Formula; Space group; System; Functional; ⟨dNN⟩ [Å]; Height difference between the highest and lowest nuclei in the film [Å]; Minimum interatomic distance [Å]
Sc-Au compound ScAu2; I4/mmm; (100) surface, film thickness 8.8 Å; GGA-PBEsol; 2.788; 6.925; 2.759
(010)-oriented BeLiBO3 surface; P-1; film thickness 7.9 Å; GGA-PBEsol; 1.491; 7.063; 1.310